Calculations on Mo at the fcc Cu Σ5 (310)[001] symmetric tilt GB (most stable site, one solute atom per 0.81 nm²) with r²SCAN yield a distance from the Mo solute to the nearest Cu atom of 2.65 Å, a net Bader charge of the Mo solute of 0.68 e, a Hirshfeld spin moment of the Mo solute of 1.37 μ_B and a V_Vor(Mo solute) of 14.6 Å³.